DFT results

formula	symmetry	system	theory	remark	result
Ca<sub>3</sub>HfTiMnO<sub>9</sub>	P3m1	-	PBEsol	-	highest spin moment of any atom 2.613 μB
Zr<sub>3</sub>Ga<sub>4</sub>	Immm	-	PET-OMat-S (machine-learned potential)	-	atomic volume 19.0 Å³ per atom
Ag2PtF6	P-3m1	-	SCAN	-	ΔH<sub>f</sub> -1.43 eV/atom
Si<sub>3</sub>GeS<sub>8</sub>	I-42m	-	rev-vdW-DF2	-	calculated bandgap energy 1.11 eV
Au<sub>2</sub>AgSn	P4/mmm	-	RPA@r2SCAN	doubtful: it includes the strain energy of another functional's geometry	ΔH<sub>f</sub> -0.06 eV/atom
SnGeSb<sub>4</sub>Se<sub>8</sub>	-	2D sheet	PBEsol	doubtful	IP 5.53 eV
RbKHfCl<sub>6</sub>	I-4	-	LDA	doubtful: it includes the strain energy of another functional's geometry	ΔH<sub>f</sub> -2.15 eV/atom
MnIr<sub>8</sub>	I4/mmm	-	PBEsol+SOC	-	magnetic moment per atom 0.15 Bohr magnetons per atom